Simulation summary

formula; symmetry; method; result
YCrO3; R-3c; r²SCAN+U shifted to the HSE06 gap; "RI (long-wavelength limit) 2.11; ε∞ 4.45; real part of the complex refractive index at 589 nm 2.15; optical anisotropy Δn in the long-wavelength limit 0.072; birefringence (λ = 589 nm) 0.075; νd 37"
K2NdAcO4; P2/m; r²SCAN shifted to the HSE06 gap; "RI (long-wavelength limit) 1.83; ε∞ 3.35; real part of the complex refractive index at 589 nm 1.86; optical anisotropy Δn in the long-wavelength limit 0.084; birefringence (λ = 589 nm) 0.092; νd 36"
CsBa(BH4)3; P21212; r²SCAN shifted to the HSE06 gap; "RI (long-wavelength limit) 1.61; ε∞ 2.58; real part of the complex refractive index at 589 nm 1.62; optical anisotropy Δn in the long-wavelength limit 0.005; birefringence (λ = 589 nm) 0.005; νd 47"
Rb2TiIBr5; I4mm; r²SCAN+rVV10 shifted to the HSE06 gap; "RI (long-wavelength limit) 2.10; ε∞ 4.40; real part of the complex refractive index at 589 nm 2.44; optical anisotropy Δn in the long-wavelength limit 0.027; birefringence (λ = 589 nm) 0.137; direct absorption edge (α = 1 μm⁻¹) 2.18 eV"
ZnTaO3F; P-1; r²SCAN shifted to the HSE06 gap; "RI (long-wavelength limit) 1.87; ε∞ 3.50; real part of the complex refractive index at 589 nm 1.90; optical anisotropy Δn in the long-wavelength limit 0.152; birefringence (λ = 589 nm) 0.161; νd 42"
Rb2PuI6; P-1; r²SCAN+rVV10 shifted to the HSE06 gap; "RI (long-wavelength limit) 2.14; ε∞ 4.57; real part of the complex refractive index at 589 nm 2.09; optical anisotropy Δn in the long-wavelength limit 0.132; birefringence (λ = 589 nm) 0.666; direct absorption edge (α = 1 μm⁻¹) 1.52 eV"
Ni2O(BO3); Pnma; r²SCAN+U shifted to the HSE06 gap; "RI (long-wavelength limit) 2.85; ε∞ 8.14; real part of the complex refractive index at 589 nm 2.21; optical anisotropy Δn in the long-wavelength limit 1.284; birefringence (λ = 589 nm) 0.321; direct absorption edge (α = 1 μm⁻¹) 1.44 eV"
Y2(CN2)NCl; Cmmm; r²SCAN shifted to the HSE06 gap; "RI (long-wavelength limit) 2.13; ε∞ 4.55; real part of the complex refractive index at 589 nm 2.20; optical anisotropy Δn in the long-wavelength limit 0.135; birefringence (λ = 589 nm) 0.149; νd 23"
Ca2NbWO6; P21/c; r²SCAN+U shifted to the HSE06 gap; "RI (long-wavelength limit) 2.59; ε∞ 6.69; real part of the complex refractive index at 589 nm 1.89; optical anisotropy Δn in the long-wavelength limit 0.052; birefringence (λ = 589 nm) 0.134; direct absorption edge (α = 1 μm⁻¹) 1.60 eV"
SrPtWO6; P312; r²SCAN shifted to the HSE06 gap; "RI (long-wavelength limit) 2.18; ε∞ 4.75; real part of the complex refractive index at 589 nm 2.27; optical anisotropy Δn in the long-wavelength limit 0.241; birefringence (λ = 589 nm) 0.285; νd 16"
La2YbS4; I-42d; r²SCAN shifted to the HSE06 gap; "RI (long-wavelength limit) 2.70; ε∞ 7.29; real part of the complex refractive index at 589 nm 3.43; optical anisotropy Δn in the long-wavelength limit 0.046; birefringence (λ = 589 nm) 0.345; direct absorption edge (α = 1 μm⁻¹) 1.76 eV"
Ag4Cl3F; Pmmn; r²SCAN shifted to the HSE06 gap; "RI (long-wavelength limit) 2.00; ε∞ 4.00; real part of the complex refractive index at 589 nm 2.07; optical anisotropy Δn in the long-wavelength limit 0.030; birefringence (λ = 589 nm) 0.034; direct absorption edge (α = 1 μm⁻¹) 3.42 eV"
Cs2OsO2Br4; I4/mmm; r²SCAN+rVV10 shifted to the HSE06 gap; "RI (long-wavelength limit) 1.94; ε∞ 3.76; real part of the complex refractive index at 589 nm 2.02; optical anisotropy Δn in the long-wavelength limit 0.077; birefringence (λ = 589 nm) 0.087; νd 15"
PdN2F2; C2/m; r²SCAN+rVV10 shifted to the HSE06 gap; "RI (long-wavelength limit) 1.62; ε∞ 2.63; real part of the complex refractive index at 589 nm 1.66; optical anisotropy Δn in the long-wavelength limit 0.213; birefringence (λ = 589 nm) 0.238; νd 18"
AgFeGe2O6; C2/c; r²SCAN+U shifted to the HSE06 gap; "RI (long-wavelength limit) 1.93; ε∞ 3.74; real part of the complex refractive index at 589 nm 1.98; optical anisotropy Δn in the long-wavelength limit 0.051; birefringence (λ = 589 nm) 0.057; νd 24"
NaBrO2·3H2O; P-1; r²SCAN+rVV10 shifted to the HSE06 gap; "RI (long-wavelength limit) 1.58; ε∞ 2.51; real part of the complex refractive index at 589 nm 1.60; optical anisotropy Δn in the long-wavelength limit 0.202; birefringence (λ = 589 nm) 0.219; νd 41"